Calculated properties

Calculations on the neutral scandium vacancy (VSc) in RbScCr2O8 [C2/m, No. 12] (supercell size: 48 atoms) with HSE06 hybrid DFT (remark: doubtful: the cell, or its vacuum, may be too small for this result) yield a calculated largest energy gap near the Fermi level of 2.274 eV, a calculated highest occupied to lowest unoccupied eigenvalue gap of 0.401 eV, a total spin magnetic moment of the cell of 1 μB and a largest local spin magnetic moment μ_spin of 0.143 μB.